First-principles data

r2SCAN on HSE06 geometries run on polar orthorhombic HfO2 (Pca21), C atom occupying an O lattice site complexed with a C atom occupying an O lattice site, charge +1, spin 1/2, on the O site with 4 Hf at a mean 2.18 Å and the O site with 4 Hf at a mean 2.18 Å, about C1 symmetry, nucleus: Hf with 6 O at 2.02 to 2.26 Å and 1 C at 2.43 Å, 2.43 Å from the atom with the most spin (remark: hardly checked against measurements for such a metal; the electron may be partly the host's own; the orbital term is left out, and may be large; the isotropic part lacks core polarization) finished: isotropic hyperfine coupling constant of ¹⁷⁷Hf = -14.3 MHz, ¹⁷⁷Hf anisotropic hyperfine parameter b (A∥ = a + 2b) = -0.50 MHz